DFT results

compound	symmetry	case	functional	vacancy-induced change in total magnetic moment [μB]
Hf2O(AsO4)2	C2/m	neutral O vacancy	DFT (r2SCAN)	0.00
MgCoPt2	P4/mmm	neutral Mg vacancy	DFT (r2SCAN)	0.00
Co₂GaO₆	P4₂/mnm	neutral O vacancy defect	DFT (r2SCAN)	-2
Zr₅AgIn₂	Cmmm	neutral Zr vacancy defect	DFT (r2SCAN)	0.00
LiBa2BiSe	P63/mmc	neutral Se vacancy	DFT (r2SCAN)	0.00
BaPtSb	I4₁md	neutral Ba vacancy defect	DFT (r2SCAN)	0.00
Cs₇Rb₂Ag₃As₂I₆	R3̄m	neutral I vacancy defect	r2SCAN+rVV10	1
BaSb2Te4	C2/m	neutral Sb vacancy	r2SCAN+rVV10	1
HfAuGa	P6₃mc	neutral Ga vacancy defect	DFT (r2SCAN)	0.00
W₃SeF₁₆	P1̄	neutral W vacancy defect	r2SCAN+rVV10	0.00
Pb₃BiIr₄O₁₄	Pmma	neutral O vacancy defect	DFT (r2SCAN)	0.00
palladseite (Pd₁₇Se₁₅)	-	neutral Se vacancy defect	DFT (r2SCAN)	0.00